Simulation summary

Calculations on the Al2GeMn2(110) surface in #12 with r2SCAN yield a surface energy σ of 1.29 J/m2.

Calculations on the gallium antimonide(100) surface with LDA yield a surface energy σ of 0.81 J/m2.

Calculations on the (310) surface of Sc2CoIr5B2 in P4/mbm (no spin) with r2SCAN yield a surface energy σ of 2.56 J/m2.

Calculations on the (001) surface of Sr2Bi2O2S3 in C2/m with r2SCAN yield a surface energy σ of 0.43 J/m2.

Calculations on the (332) surface of Ti2Si in I4/mcm with r2SCAN yield a surface energy σ of 2.40 J/m2.

With r2SCAN, we obtain for the Ba2GdMoO6(11-1) surface in #87 a surface energy σ of 0.98 J/m2.

With r2SCAN, we obtain for the Rh2Si(312) surface in #140 a surface energy σ of 2.00 J/m2.

Calculations on the Ca2PPt8(0001) surface in #187 with r2SCAN yield a surface energy σ of 1.29 J/m2.

Calculations on the (10-11) surface of BaSiTeO6 in P312 with r2SCAN (remark: may be polar) yield a surface energy σ of 0.91 J/m2.

Calculations on the AgMg2Sc(100) surface in #225 with r2SCAN yield a surface energy σ of 0.90 J/m2.

Calculations on the Co3Ge5Si(112) surface in #12 with r2SCAN yield a surface energy σ of 1.10 J/m2.

With RPBE, we obtain for the Al3Ru4Ti(114) surface in #139 a surface energy σ of 2.12 J/m2.